Computed values

* interstitial hydrogen near the interface between amorphous Al2O3 and monolayer WSe2, interface 2, 0.4 Å deep in monolayer WSe2, binds 1 O when in charge state +1 and 2 Al when in charge state -1: HISS (remark: one site in one model; shallow levels aren't counted; its depth differs with its charge) stable charge with the Fermi level at the VBM of monolayer WSe2 1 e, stable charge with the Fermi level at the CBM of monolayer WSe2 -1 e
* W_Hf near the a-HfO2/monolayer WSe2 interface, a-HfO2 side, 3.4 Å from interface 1, site with 6 O nearest neighbors: HISS (remark: one site in one model; shallow levels aren't counted) stable charge with the Fermi level at the VBM of monolayer WSe2 2 e, stable charge with the Fermi level at the CBM of monolayer WSe2 0.00 e